{"formula": "non-crystalline Ga-Zn oxide of metal composition Ga:Zn = 5:1", "case": "Ga atom (bonded to 4 O; 2.79 Å from the defect) at an O vacancy (charge +2; the missing O was bonded to 3 Ga; nearest metals Ga at 1.9 Å, Ga at 2.6 Å, Ga at 2.8 Å, Ga at 3.0 Å and Ga at 3.0 Å)", "xc": "LAK on r2SCAN geometries", "remark": "such values missed their lab check; a learned potential made the glass; includes a lasting rearrangement of the glass", "C_Q(⁷¹Ga) [MHz]": 17.9}